We ran HSE06 on Ag substituting for Cd (Ag_Cd) in wurtzite cadmium(II) sulfide and found that its d_min(Ag–S), q = -1 is 2.55 Å and its Ag displacement from the ideal lattice site, charge state -1 is 0.04 Å.
We ran r²SCAN+rVV10 on an Ag interstitial (Ag_i) in tungstenite (tungsten disulphide) (P63/mmc, hexagonal) and found that its d_min(Ag–S), q = +1 is 2.53 Å and its d_min(Ag–S), q = 0 is 2.52 Å.